Calculated properties

rev-vdW-DF2 run on reaction W((CH3)3CN)2* → W(CH3C(CH2)(CH3)N)((CH3)3CN)* + H* on Si-terminated tetragonal WSi2(112) (remark: this method missed its lab check) finished: activation barrier from the adsorbed reactant = 1.51 eV
ωB97M-V//ωB97X-D3(BJ) run on gaseous ZnMe(NSi2H6), name: (disilylamido)(methyl)zinc finished: change in the cation's energy on relaxing from the neutral's geometry = -0.50 eV
RPBE run on a single Cu adatom at an A step (with a square microfacet), with Ge in every second site of its edge, of Cu(111) (remark: the same calculation in r2SCAN+rVV10 missed its lab check on metal adatoms; the added element's arrangement is assumed) finished: adsorption energy at the step's foot, from the free atom (negative if bound) = -2.775 eV
DFT-HSE06 run on m-ZrO2 (210) twin boundary (remark: from thin grains and few k-points, so it can be tenths of an eV off; the two grains' band edges are offset, which narrows the gap) finished: calculated band gap = 5.01 eV, highest occupied level relative to the bulk valence band maximum = -0.03 eV, lowest empty level relative to the bulk conduction band minimum = -0.03 eV